one C atom on free-standing graphene with a divacancy rebuilt as three pentagons and three heptagons (where it lands) was studied in rev-vdW-DF2 on r²SCAN+rVV10 geometries (remark: bonds of the sheet break open; the spin state depends on the k-mesh), where its net spin moment equals 0.82 μB. An O atom (bonded to 2 In and 2 Zn; 2.66 Å from the defect) at interstitial H (charge -1; as H on metal; nearest metals Zn at 1.7 Å, Zn at 1.9 Å, Zn at 2.5 Å, Zn at 2.8 Å and Zn at 3.1 Å) in non-crystalline In–Ga–Zn oxide with [In]:[Ga]:[Zn] = 2:1:3 was studied in r2SCAN (remark: not checked against measurements; a learned potential made the glass; usually not the lowest form at this charge; includes a lasting rearrangement of the glass; without the cell's charged background, about 0.2 eV higher per unit of positive charge; with the core hole its sign may differ), where its initial-state O 1s binding-energy shift (relative to its element's mean in the defect-free film) equals -0.27 eV and its initial-state O 1s binding-energy shift (relative to the same atom without the defect) equals -0.37 eV. Within r2SCAN, platinum incorporated on the gallium sublattice in GaP (in its lowest form at each charge) (remark: the spin is unsure; not checked against measurements) is found to have a relaxation volume (charge -1, Fermi level at the valence band top) of -2.9 Å³, a relaxation volume (charge -1, Fermi level at the conduction band bottom) of 0.1 Å³, a slope of the formation energy with tensile biaxial strain in the (001) plane (charge -1, Fermi level at the valence band top, minimum over orientations) of -132 meV/%, a slope of the formation energy with tensile biaxial strain in the (001) plane (charge -1, Fermi level at the valence band top, maximum over orientations) of 94 meV/%, a slope of the formation energy with tensile strain under uniaxial stress along [110] (charge -1, Fermi level at the valence band top, minimum over orientations) of -65 meV/% and a slope of the formation energy with tensile strain under uniaxial stress along [110] (charge -1, Fermi level at the valence band top, maximum over orientations) of 46 meV/%. A surface C atom (bonded to 3 H, and to C of the adsorbate; 1.0 Å below the adsorbate-free surface's top heavy atom) beside reacted tBuCOOH (turned into C6H13O2 (with CH3 from the slab, on Si)) on amorphous SiO2 with 2.1 OSiMe3 and 2.1 OH per nm² (coverage 0.69 per nm²) was studied in r²SCAN+rVV10 (remark: one small patch, and a learned potential made the glass; the surface is metastable, as it has a lower form; other products may be lower), where its bond length C-H equals 1.09 Å and its bond length C-C (to the adsorbate) equals 1.52 Å. Within HSE06, Ca on Al's site next to Ge on Al's site in alpha-Al2O3 (R-3c) (in its lowest form at each charge) (remark: the supercell may bias an open shell's anisotropy; not checked against measurements) is found to have a change in formation energy at a hydrostatic volume change of -1.5% (charge +2, Fermi level at the valence band top) of 363 meV, a change in formation energy at a hydrostatic volume change of +1.5% (charge +2, Fermi level at the valence band top) of -360 meV, a change in formation energy at -2% biaxial strain in the (001) plane (charge +2, Fermi level at the valence band top) of 870 meV, a change in formation energy at +2% biaxial strain in the (001) plane (charge +2, Fermi level at the valence band top) of -449 meV, a change in formation energy at -1% strain under uniaxial stress along [100] in the most favourable orientation (charge +2, Fermi level at the valence band top) of 119 meV and a change in formation energy at +1% strain under uniaxial stress along [100] in the most favourable orientation (charge +2, Fermi level at the valence band top) of -98 meV. Within ωB97M-V//ωB97X-D3(BJ), AlF3 + GeH2 → Al(GeH2F)F2 (insertion, gas phase) (remark: a species has a lower isomer) is found to have a reaction enthalpy at 298 K of -57.7 kJ/mol, a Gibbs energy of reaction at 100 °C and 1 bar of -11.7 kJ/mol, a Gibbs energy of reaction at 200 °C and 1 bar of 1.2 kJ/mol, a Gibbs energy of reaction at 300 °C and 1 bar of 14.1 kJ/mol and a Gibbs energy of reaction at 400 °C and 1 bar of 26.9 kJ/mol. Within r2SCAN, the complex formed by an interstitial fluorine atom and substitutional silicon in Ge (in its lowest form at each charge) is found to have a lowest principal value of the elastic dipole (positive if it expands the crystal) (charge +1, Fermi level at the valence band top) of 3.0 eV, a middle principal value of the elastic dipole (positive if it expands the crystal) (charge +1, Fermi level at the valence band top) of 3.0 eV and a highest principal value of the elastic dipole (positive if it expands the crystal) (charge +1, Fermi level at the valence band top) of 14.7 eV. An interstitial silicon atom in AlSb (charge +2, no free-carrier scattering, 1e20 defects/cm³) was studied in r²SCAN + T-matrix and Boltzmann transport (remark: this method missed its lab check on dopants that give free carriers; the defect's scattering is probably a little low), where its lattice thermal conductivity at 300 K (free paths limited by boundaries to 20 nm) equals 4.10 W/(m K), its lattice thermal conductivity at 300 K (free paths limited by boundaries to 100 nm) equals 8.15 W/(m K) and its lattice thermal conductivity at 300 K (free paths limited by boundaries to 1000 nm) equals 15.4 W/(m K). Within HSE06 on r²SCAN geometries, an O atom (bonded to 1 In and 2 Ga; 2.47 Å from the defect) at an O vacancy (charge +2; the missing O was bonded to 2 In and 2 Ga; nearest metals Ga at 2.3 Å, In at 2.4 Å, Ga at 2.4 Å, In at 2.4 Å and Ga at 3.3 Å) in amorphous In-Ga oxide (In:Ga = 1:2) (remark: such values missed their lab check; a learned potential made the glass) is found to have a quadrupole coupling C_Q of ¹⁷O of 5.65 MHz. Within r2SCAN, an O atom (bonded to 2 In and 2 Zn; 3.22 Å from the defect) at interstitial H (charge +1; as a hydroxyl; nearest metals Zn at 2.4 Å, Zn at 2.4 Å, Zn at 2.6 Å, In at 2.6 Å and In at 2.9 Å) in amorphous oxide of In and Zn in the atomic ratio 1:3 (remark: not checked against measurements; a learned potential made the glass; without the cell's charged background, about 0.2 eV higher per unit of positive charge; with the core hole its sign may differ) is found to have an initial-state O 1s binding-energy shift (relative to its element's mean in the defect-free film) of 0.14 eV and an initial-state O 1s binding-energy shift (relative to the same atom without the defect) of 0.23 eV. Within r2SCAN, La interstitial in a-W64B20N16 (relaxed from the largest voids, mean over sites) (remark: this method missed its lab check; a learned potential made the glass; some hops don't start from their lowest state; single hops understate the barrier to diffusion) is found to have a barrier of the easiest single hop of 2.14 eV and a solution energy at the easiest hop's saddle (against bulk La) of 3.29 eV. S-doped GaSb (F-43m, 6.25% of Sb sites substituted, 1.1×10²¹ cm⁻³) (periodic array of neutral dopants, at the undoped r2SCAN+rVV10 lattice, no spin-orbit coupling) was studied in TASK on r²SCAN geometries (remark: not checked against measurements), where its dopant scattering potential for electrons (rms matrix element times cell volume, between states 1.03 Å⁻¹ apart and 0.17 eV from the band edge) equals 96 eV Å³.